Task: estimate the r2SCAN meta-GGA result for rhombohedral YAuO2 (R-3m, no. 166).
Answer: mean electron mass 0.44 electron masses

Q: What does r2SCAN+rVV10 give for monoclinic C2H4O2N2 (P21/c, no. 14)?
A: The mean electron mass is 1.30 electron masses.

Task: estimate the r2SCAN meta-GGA result for Na4Mg3H10 (I4/mmm).
Answer: mean electron mass 0.59 electron masses

Task: estimate the r2SCAN+U result for monoclinic TlCo(SO4)2 (C2/m, no. 12).
Answer: mean electron mass 6.40 electron masses

Task: estimate the r2SCAN meta-GGA result for tetragonal Ag2TiF6 (silver hexafluorotitanate) (P42/mnm, no. 136).
Answer: mean electron mass 6.70 electron masses

Q: What does r2SCAN meta-GGA give for hexagonal AuInS2 (P63/mmc, no. 194)?
A: The mean electron mass is 0.22 electron masses.

Q: What does r2SCAN+U give for trigonal Mg2VO3 (P-3m1, no. 164)?
A: The mean electron mass is 0.40 electron masses.

Task: estimate the r2SCAN+rVV10 result for matlockite-type barium fluorobromide.
Answer: mean electron mass 0.51 electron masses